We ran PBE0-D3(BJ)//ωB97X-D3(BJ) on gaseous Si(OEt)2 (name: diethoxosilicon) (remark: not checked against measurements) and found that its vertical IP is 8.86 eV and its first adiabatic ionization energy is 8.15 eV.

We ran a collision-limit estimate on CCSD(T)//PBE0-D3(BJ) on the gas-phase reaction GeH3(NHMe) → GeH3 + NHMe (remark: not checked against measurements) and found that its log10 of the upper-bound first-order rate constant (s⁻¹) in the high-pressure limit at 200 °C is -17.4, its log10 of the upper-bound first-order rate constant (s⁻¹) in the high-pressure limit at 300 °C is -11.2 and its log10 of the upper-bound first-order rate constant (s⁻¹) in the high-pressure limit at 400 °C is -6.9.

We ran r2SCAN-D4/SMD//B3LYP-D4 with no outer waters on the aqueous conversion of [Cd(NH2OH)2(H2O)5]²⁺ (distorted pentagonal bipyramidal, singlet, ligand bound by 1 O on N and 1 amine N, protonated at O on N and amine N) to [Cd(NH2OH)2(H2O)3]²⁺ (trigonal bipyramidal, singlet, ligand bound by 2 amine N, protonated at O on N ×2) (balanced by liquid water; ligand, in any protonation state: hydroxylamine) (remark: not checked against measurements) and found that its change in standard Gibbs free energy at 25 °C is 12.3 kJ/mol.

We ran transition-state theory on r2SCAN+rVV10 on the reaction [C5H5N]H* + Ru(EtCp)2 → [C5H5N]Ru(EtCp)* + EtCpH (Ru(EtCp)2 = bis(ethylcyclopentadienyl)ruthenium) at a full inhibitor layer of pyridine (bound by pyridine + H* → C5H6N*; 1.4 per nm²), less one molecule per cell, on amorphous TiO2 with 4.1 OH per nm² (1.46 nm² cell, gas at 10 Pa) (remark: not checked against measurements; one patch of a glass that a learned potential made; with estimated vibrations) and found that its base-10 logarithm of the Arrhenius A factor for reaction from the adsorbed precursor state in s⁻¹ at 250 °C is 13.0 and its log10 k_fwd (k_fwd in s⁻¹, adsorbed reactant) at 250 °C is -6.3.

When an O atom (bonded to 1 In and 3 Zn; 3.10 Å from the defect) at interstitial H (charge -1; as a hydroxyl; nearest metals In at 2.6 Å, In at 2.6 Å, Zn at 2.7 Å, In at 2.7 Å and In at 2.9 Å) in amorphous InZnO_x (In/Zn = 1/1) is calculated with LAK on r2SCAN geometries (remark: such values missed their lab check; a learned potential made the glass; it may ionize in a larger cell; metals trap two of the electrons, and in HSE06 such forms are almost never as stable as charge +1; the sign means little, as η is near 1), the oxygen-17 quadrupolar coupling C_Q is -2.48 MHz.

We ran HISS on interstitial N in beta-Si3N4 (space group P63/m) (net spin 1 μB at charge +2 and 0 μB at charge +1) and found that its mass-weighted lattice relaxation ΔQ between the +2 and +1 charge states is 3.22 amu^½ Å and its maximum displacement of any atom between the q = +2 and q = +1 geometries is 0.37 Å.

We ran r²SCAN on the asymmetric 61.9° grain boundary (1 -5 5)/(-7 -1 1) (Σ17) in fcc Rh (remark: not checked against measurements) and found that its grain boundary formation energy is 1.07 J/m2.

We ran r2SCAN ΔSCF on HSE06 geometries on an Al atom (bonded to 4 As at 2.45 Å; 6.4 Å into the Al0.25Ga0.75As from the interface) in a stack of pseudomorphic Al0.25Ga0.75As on GaAs(001) (remark: atoms' shifts narrowly missed their lab check; one small model of the interface; the alloy is an ordered stand-in; the frozen core made Al's shifts 12% off in test molecules) and found that its ΔBE(Al 2p) vs. the Al0.25Ga0.75As interior mean is 0.00 eV.

When the reaction AsH2* + H* → AsH* + H2(g) (elimination from an adsorbed fragment; the group's H leaves with the other site's H) at the two atoms of one dimer (Ge-AsH2 and Ge-H) on H-terminated Si(001)-(2×1) except at the reaction site (surface cell area 2.36 nm²) is calculated with transition-state theory on HSE06-D3(BJ)//r2SCAN+rVV10 (remark: not checked against measurements; a spin crossing wasn't calculated), the log10 k (k in s⁻¹) at 400 °C is 0.3, the log10 k (k in s⁻¹) at 600 °C is 3.5, the log10 k (k in s⁻¹) at 800 °C is 5.5 and the log10 k (k in s⁻¹) at 1000 °C is 6.9.

We ran DD-r2SCAN on the Sc–vacancy complex (Sc_Ga–V_N) in wurtzite gallium nitride (space group P63mc, #186) (net magnetization 0 μB (q = +3), 1 μB (q = +2), metastable geometry for q = +3) (remark: the pair isn't bound at some charges; such barriers missed their lab check, and real ones can be far lower) and found that its non-radiative electron-capture barrier by Marcus theory, starting from charge state +3 is 2.31 eV, its classical hole-capture energy barrier from the crossing of the configuration-coordinate curves, initial charge +2 is 0.05 eV and its Marcus barrier for hole capture in charge state +2 is 0.05 eV.

We ran r2SCAN+rVV10 on the removal of one surface atom as AlO(g) on RuAl(110) slab, initially bare, with O surface coverage of 12.0 atoms per square nanometre (surface unit cell of 1.00 nm²) (remark: not checked against measurements; a rebuilt layer, which a real surface needn't reach; an upper bound; r2SCAN+rVV10's magnetism here may be an artefact; this coverage is unstable against its neighbours, or a lower structure was missed) and found that its E_rem, lowest value among the sites found, any ligands sourced from the surface is 8.49 eV.

We ran HSE06-D3(BJ)//r2SCAN+rVV10 on an inhibitor layer of CF3COOH (bound by CF3COOH + OH* → C2O2F3* + H2O) on non-crystalline SiO2 with 4.1 surface OH groups per square nanometer (1.45 nm² surface unit cell) (remark: r2SCAN+rVV10 missed its lab check on layers' densities and losses; one patch of a glass that a learned potential made; the slab has a lower form) and found that its saturation uptake per unit area, until sites run out or further molecules gain over 0.5 eV less than the first is 3.4 molecules per nm².

We ran ωB97M-V//ωB97X-D3(BJ) on the gas-phase dissociation Ru(EtCp)(CO)2 → Ru(EtCp)(CO) + CO (remark: not checked against measurements; far from the other functionals) and found that its bond dissociation energy at 0 K is 2.11 eV.

We ran B2GP-PLYP-D3(BJ)//ωB97X-D3(BJ) on the dissociative attachment process e + Rh(O)H → O + RhH⁻ in the gas phase (remark: not checked against measurements; spin-contaminated) and found that its 0 K thermochemical limit for the reaction is 3.36 eV.

When a S-on-O substitution (S_O) in polar orthorhombic hafnium oxide (space group Pca21, #29) (occupying 4a, 3 Hf + 1 O coordination at an average 2.21 Å, most favourable growth limit (S at 0 eV, O at -2.93 eV relative to the elements)) is calculated with r2SCAN with HSE06 band edges (remark: an unsure finite-size correction; not checked against measurements), the energy of formation for net charge +4 with the electron chemical potential at the VBM is -3.77 eV.

When one Al atom on free-standing monolayer 1H-WS2 with O in place of one S of the upper face is calculated with RPBE on r2SCAN+rVV10 geometries (remark: the same calculation in r2SCAN+rVV10 missed its lab check), the binding energy at the global-minimum site with respect to the free atom, positive if bound is 0.96 eV, the transition-state energy relative to the isolated atom, for passage through the sheet is 3.81 eV, the relative energy of the deepest site (zero: adatom on pristine sheet) is -0.45 eV and the energy relative to an adatom on the pristine sheet at the transition state for passing through is 4.32 eV.

When the gas-phase oxidative addition Ru(C2H5)Cp(CO) + Si2H6 → Ru(C2H5)(SiH3)2Cp(CO) is calculated with transition-state theory with Eckart tunneling on PBE0-D3(BJ)//ωB97X-D3(BJ) (remark: the same calculation in ωB97M-V missed its lab check on rates; may be far slower at low pressure), the log10 k at 100 °C (high-pressure limit, k in cm³ molecule⁻¹ s⁻¹) is -20.6, the log10 k at 200 °C (high-pressure limit, k in cm³ molecule⁻¹ s⁻¹) is -19.3, the log10 k at 300 °C (high-pressure limit, k in cm³ molecule⁻¹ s⁻¹) is -18.5 and the log10 k at 400 °C (high-pressure limit, k in cm³ molecule⁻¹ s⁻¹) is -17.9.

We ran r²SCAN on N on O's site in amorphous In-Ga-Zn oxide (In:Ga:Zn = 2:2:1) (at an O site originally bonded to Ga at 1.79 Å, In at 2.10 Å, In at 2.12 Å, Fermi level at the conduction band minimum, against ½N2 and ½O2) (remark: a learned potential made the glass; not checked against measurements, and a related check on crystals missed; one site in one model) and found that its E^f (q = +1) is 6.04 eV and its E^f (q = -1) is 4.27 eV.

We ran HSE06 ΔSCF on r2SCAN+rVV10 geometries on a surface Al atom (bonded to 5 O, and to O of the adsorbate; 1.9 Å below the adsorbate-free surface's top heavy atom) beside intact adsorbed tBuOH on non-crystalline Al2O3 carrying 7.2 OH per nm² of surface (areal coverage of 0.90 per square nanometer) (remark: one small patch, and a learned potential made the glass; the surface is metastable, as it has a lower form) and found that its Al 2p3/2 binding energy shift relative to the substrate peak is 0.80 eV.

When random vacancies on the V sublattice of vanadium disilicide (space group P6222, #180) (concentration 10% on the vanadium sublattice, 3.2 per 100 sites overall) is calculated with LDA on PBEsol geometries, the density of states at the Fermi level is 0.42 states/(eV atom).

We ran ωB97X-D3(BJ) on the gas-phase ligand exchange SiF4 + Zn(C2H5)2 → SiF3CH2CH3 + Zn(C2H5)F and found that its ΔS_r(T = 298 K, P = 1 bar) is 14.1 J/(mol K) and its ZPE contribution to the enthalpy of reaction is 2.0 kJ/mol.

When SiH3SiH2SiH2* decomposition to SiH3SiH2* and SiH2* over the Si-terminated (210) facet of TiSi (lattice parameters ordered b < c < a) is calculated with rev-vdW-DF2, the Si···Si distance in the TS, breaking bond is 3.42 Å, the abs(ν_imag) at the TS, rigid slab is 96 1/cm, the net charge on the adsorbate at the saddle point (Bader partitioning) is -0.95 e and the ZPVE correction to the forward barrier height is -0.05 eV.

We ran r²SCAN on an O atom (of a hydroxyl; neighbours Ga at 1.84 Å (which has 4 O), In at 2.12 Å (5 O); H at 1.004 Å; 1.0 Å from the defect) at interstitial H (charge +1; as a hydroxyl; nearest metals Ga at 2.4 Å, In at 2.6 Å, Zn at 2.7 Å, Zn at 2.7 Å and Ga at 2.9 Å) in amorphous InGaZnO4 cooled from the melt at 3 K/ps (remark: such values missed their lab check; a learned potential made the glass; the sign means little, as η is near 1) and found that its oxygen-17 quadrupolar coupling C_Q is 5.50 MHz and its quadrupole asymmetry parameter η is 0.80.

We ran rev-vdW-DF2 on breakdown of AlH(CH3)2 already adsorbed on Al/Sc-terminated Al3Sc(111) into AlH(CH3)* and CH3* (remark: this method missed its lab check) and found that its energy barrier for the surface reaction from the adsorbed initial state is 0.45 eV and its energy of the activated complex relative to the reactant in the gas phase is -1.17 eV.

When a surface O atom (bonded to 3 Ti; accepting an H bond from N; 0.1 Å below the adsorbate-free surface's top heavy atom) beside reacted HNMe2 (turned into C2H8N (with H from the slab, with no bond to the surface)) on TiN(111), with a full layer of O in the places of the next N, and H on one O in three (coverage 1.08 per nm²) is calculated with RPBE ΔSCF on r2SCAN+rVV10 geometries (remark: its lab check passed, but had no case like this; an idealized termination; other products may be lower; the hole is probably overscreened in this small cell), the oxygen 1s electron binding energy below the Fermi level after calibration against a single experimental peak is 530.25 eV.

We ran LDA on an anatase cell of 8 TiO2 units in which tungsten replaces 1 of the titanium atoms and nitrogen replaces 2 of the oxygen atoms (configuration: lowest energy found, stress: zero, space group: Cm, axes: ideal anatase with a ≤ b) (remark: the same calculation in r2SCAN+rVV10 missed its lab check) and found that its soft-mode frequency ω_s in the a direction is 258 1/cm, its soft-mode frequency along the b axis is 201 1/cm, its soft phonon frequency for polarization along c is 311 1/cm, its soft-mode dielectric strength normalised to the sum over all polar phonons (E ∥ a) is 0.59, its soft-mode dielectric strength normalised to the sum over all polar phonons (E ∥ b) is 0.12 and its soft-mode share of the c-axis lattice permittivity is 0.34.

We ran optB88-vdW//rev-vdW-DF2 on CH3CH2OH* dissociation to CH2CH2OH* + H* at the (110) surface of tungsten (remark: the same calculation in rev-vdW-DF2 missed its lab check) and found that its energy barrier for the surface reaction from the adsorbed initial state is 0.74 eV and its energy of the activated complex relative to the reactant in the gas phase is -0.27 eV.

When one Fe atom on free-standing monolayer 1T-PtS2 with one S vacancy in the upper face is calculated with rev-vdW-DF2 on r2SCAN+rVV10 geometries (remark: the same calculation in r2SCAN+rVV10 missed its lab check; a lower state that displaces an atom of the sheet isn't counted), the binding energy at the global-minimum site with respect to the free atom, positive if bound is 4.03 eV and the relative energy of the deepest site (zero: adatom on pristine sheet) is -1.73 eV.

When an O atom (bonded to 3 In and 1 Zn at 2.07 to 2.19 Å) in amorphous InZnO_x (In/Zn = 5/1) (pristine, quenched model 2) is calculated with r²SCAN (remark: such values missed their lab check; a learned potential made the glass), the oxygen-17 quadrupolar coupling C_Q is -3.63 MHz and the quadrupole asymmetry parameter η is 0.66.

When a free-standing α-PbO2-type (Pbcn) SnO2(001) slab with 7 cation layers (Miller indices referred to a 4.7 × 5.7 × 5.2 Å cell, clean surface) is calculated with one-shot HSE06 on r2SCAN+rVV10 orbitals and geometries (remark: not checked against measurements; a one-shot gap may be too wide; the k-mesh can miss a band edge), the electron affinity (EA) based on the bulk conduction band edge, averaged over the top and bottom surfaces is 6.07 eV.

When Y on Al's site next to a vacancy of Al in wurtzite AlN (space group P63mc) (net spin 3 μB at charge 0 and 2 μB at charge -1) is calculated with DD-r2SCAN (remark: the spin is unsure; from an extrapolated curve; such barriers missed their lab check, and real ones can be far lower), the classical hole-capture energy barrier from the crossing of the configuration-coordinate curves, initial charge -1 is 1.32 eV.

We ran ωB97M-V//ωB97X-D3(BJ) on the dissociation of gaseous CoS into Co and S atoms (remark: not checked against measurements) and found that its bond dissociation energy at 0 K is 3.64 eV.